r²SCAN gives K3Hg2ZnF9 (space group P-3m1) a mean electron effective mass of 0.44 m_e.

r2SCAN+rVV10 predicts that triclinic C14H10FN3O (space group P-1) has a mean electron effective mass of 5.10 m_e.

r2SCAN+rVV10 gives rhombohedral CuSbS3 (space group R-3) a mean electron effective mass of 0.14 m_e.

r²SCAN gives rhombohedral calcium titanium phosphate (space group R-3) a mean electron effective mass of 28.00 m_e.

r2SCAN+U+rVV10 gives monoclinic GeV2I6 (space group C2/m) a mean electron effective mass of 0.78 m_e.

r2SCAN+U+rVV10 predicts that trigonal SnMnCdCl6 (space group P-31c) has a mean electron effective mass of 1.10 m_e.

r²SCAN predicts that Li2MnSiS4 (space group Pna21) has a mean electron effective mass of 1.90 m_e.

r²SCAN predicts that rhombohedral Bi2PbK7B15O30 (space group R32) has a mean electron effective mass of 3.20 m_e.